{"formula": "a free-standing (111) film of 5 cation layers cut from non-polar orthorhombic (Pbcn) HfO2", "case": "indexed on a 4.9 × 5.7 × 5.2 Å cell, with 1 HF taken up on each face per 48 Å² cell", "xc": "r2SCAN+rVV10", "remark": "not checked against measurements; the bare film is only metastable; it may have no barrier to the lower form; sensitive to the arrangement of H; only metastable", "ΔIP vs. bare film (bulk VBM reference, mean of both surfaces) [eV]": 0.18}